Calculated properties

Crystal  System  Method  Remark  Result
gaseous NO3⁻  anion of: the neutral radical of the nitrato ligand  ωB97M-V//ωB97X-D3(BJ)  -  ground-state spin multiplicity 1
fluorine substituting for oxygen in amorphous InGaZnO4 with a low density of 5.53 g/cm³  at an O site originally bonded to Ga at 1.90 Å, In at 2.25 Å, In at 2.25 Å, In at 2.32 Å  HISS  a learned potential made the glass; not checked against measurements; one site in one model  reaction energy of filling the O vacancy (negative if favourable) (from ½F2, charge 0 when empty and +1 when filled, Fermi level at the conduction band minimum) -3.14 eV; reaction energy of filling the O vacancy (negative if favourable) (from ½F2, charge +2 when empty and +1 when filled, Fermi level at the conduction band minimum) -4.47 eV